Relaxed structures from a DFT study of a free-standing (100) film of 8 cation layers cut from tetragonal (P42/nmc) ZrO2; indexed on a 3.6 × 3.6 × 5.2 Å cell, with 1 × (O replaced by 2 Cl) on each face per 37 Å² cell

They can include metastable forms, forms that only their symmetry keeps from distorting, and reference structures, such as a clean host or a free molecule. Many lattices were held, and may come from another functional. Learned potentials proposed many of the starting structures, and made any amorphous part.

A film (4 Cl, 30 O and 16 Zr atoms), relaxed in r2SCAN+rVV10:
50
Lattice="5.2038 0 0 0 7.1895 0 0 0 31.7" pbc="T T F"
Cl 2.322 3.467 7.014
Cl 3.262 6.683 7.045
O 1.221 1.386 9.184
Zr 2.558 7.021 9.239
Zr 2.344 3.136 9.341
O 3.715 1.66 9.365
O 1.598 5.19 9.644
O 4.197 6.577 10.379
Zr 5.076 1.439 10.817
O 3.831 3.721 10.952
O 1.182 3.097 11.152
Zr 0.233 5.159 11.215
O 1.292 7.151 11.484
O 3.733 1.385 12.359
Zr 2.799 3.378 12.756
O 1.408 4.996 12.978
O 3.992 5.555 12.961
Zr 2.507 7.094 13.164
O 1.562 1.881 13.582
O 4.173 3.294 14.244
Zr 5.1 5.28 14.705
O 3.947 0.245 14.897
O 1.326 6.853 14.894
Zr 0.194 1.813 15.071
O 1.121 3.799 15.521
O 3.723 5.193 16.19
Zr 2.796 7.179 16.639
O 1.345 1.557 16.813
O 3.927 2.138 16.816
Zr 2.499 3.711 17.004
O 1.571 5.697 17.468
O 4.162 7.111 18.129
Zr 5.108 1.897 18.548
O 4.011 3.991 18.733
O 1.392 3.434 18.75
Zr 0.193 5.614 18.954
O 1.129 0.417 19.352
O 3.894 1.839 20.232
Zr 2.83 3.832 20.496
O 3.776 5.891 20.554
O 1.222 5.269 20.758
Zr 2.471 0.364 20.894
O 1.591 2.418 21.336
O 4.192 3.801 22.069
O 1.105 0.146 22.336
Zr 4.947 5.85 22.363
O 3.817 0.404 22.531
Zr 5.15 1.965 22.473
Cl 0.608 2.264 24.683
Cl 5.02 5.504 24.686
